First-principles data

Within DFT (LDA), ordered Si₀.₅Ge₀.₅ (space group P-6m2) (at 1.5 GPa) is found to have a volume of 20.6 Å³ per atom.
Cd1 Cl6 Rb2 Sn1 (space group R-3) was studied in DFT (PBEsol), where its electron effective mass equals 0.38 electron masses.
Nb1 O2 (space group Cm) was studied in rVV10, where its density of states within about 0.4 eV of the Fermi level equals 0.502 states/eV per atom.
Within DFT (r2SCAN), Cu1 Ir1 Mo6 (space group P4/mmm) is found to have a density of 11.58 g/cm³, a mean distance to the nearest neighbour of 2.743 Å, a lattice constant a of 3.916 Å, a lattice constant c of 7.774 Å and a mean distance from the Cu site to its 12 nearest neighbours of 2.746 Å.
ordered Ca₀.₅Sr₀.₅F (space group R-3m) was studied in r2SCAN+rVV10, where its formation energy equals -3.02 eV per atom.
Within HSE03, Mg1 Pd1 Pt1 Zr1 (space group F-43m) is found to have a density of states within about 0.2 eV of the Fermi level of 0.522 states/eV per atom, a mean Fermi velocity of 6.396 10⁵ m/s, a shear modulus (Hill average) of 38.85 GPa, a Young's modulus (Hill average) of 106.9 GPa, an elastic constant C11 of 174.4 GPa and an elastic constant C12 of 129.0 GPa.
Within CHGNet 0.3.0 (machine-learned potential), ordered Cd₀.₂Zn₀.₈Se₀.₈Te₀.₂ (space group R3m) (at 0.5 GPa) (remark: without LO-TO splitting) is found to have a highest zone-center phonon of 192 cm⁻¹.
Within DFT (PBEsol), ordered Si₀.₅Ge₀.₅O₂ (space group P1) (+1% biaxial strain in the (100) plane, other dimensions held) is found to have a theoretical smallest direct gap of 4.301 eV.
As1 F6 Tl1 (space group R-3) was studied in r2SCANh, where its theoretical smallest direct gap equals 6.313 eV.
La1 Ni4 Zn2 (space group I4/mmm) was studied in rMS-RPBEl (remark: doubtful: it includes the strain energy of another functional's geometry), where its formation energy equals -0.21 eV per atom.
Within PET-OMAD-S (machine-learned potential), ZrAuZn2 (space group P4/mmm) (remark: without LO-TO splitting) is found to have a highest zone-center phonon of 219 cm⁻¹.
Within DFT (r2SCAN), Na3ZnF6 (space group C2/m) is found to have a volume of 12.5 Å³ per atom.